DFT results

OsIrAl₂ (Fm3̄m) was studied in r2SCAN, where its volume equals 13 Å³/atom. Within r²SCAN+rVV10, AgSbP2Te6 (R-3) is found to have a bulk modulus of 25 GPa. InSiTe3 (P-31m) was studied in the study of doping limits (r²SCAN+rVV10, against HSE06's band edges), where its n-type doping limit below the conduction-band bottom equals -0.415 eV and its p-type doping limit above the valence-band top equals -0.06 eV. Within r²SCAN+rVV10, Hg₂₄Zn₇TcSe₃₂ (I4̄2m) is found to have a density of 7.50 g/cm³, an energy above competing phases of 62 meV/atom, a cohesive energy of 2.25 eV/atom and a states at Fermi level of 0.02 per eV per atom. Within r²SCAN+rVV10, Cu₂MgGeTe₄ (I4̄2m) is found to have a formation energy of -0.3 eV/atom. Hf₂In(112) surface (I4/mcm) was studied in r²SCAN+rVV10, where its work function equals 4.0 eV. Zr₂Ir (Fd3̄m) was studied in r2SCAN, where its volume equals 20 Å³/atom. Within r2SCAN, Zr₂GaC MAX phase is found to have a shear modulus of 95 GPa and a Young's modulus of 231 GPa. Bi₃SbSe₃ (P2₁/m) was studied in the study of doping limits (r²SCAN+rVV10, against HSE06's band edges), where its n-type doping limit below the conduction-band bottom equals 0.00 eV, its p-type doping limit above the valence-band top equals 0.65 eV and its higher doping limit equals 0.65 eV. zinc-blende BePo (F4̄3m) was studied in r2SCAN, where its computed least direct gap equals 2.21 eV. LaIn₄ (Cmmm) was studied in r²SCAN+rVV10, where its bulk modulus equals 55 GPa. Within r²SCAN+rVV10, ThSc₂Co (Pnma) is found to have an elongation of the equilibrium shape of 1.03, a flatness of the equilibrium shape of 1.08, a share of the equilibrium shape on its main form of face of 20 %, a mean surface energy of the equilibrium shape of 1.503 J/m², a formation energy of a 5 nm particle of 0.127 eV per atom and a sphericity of the equilibrium shape of 0.97.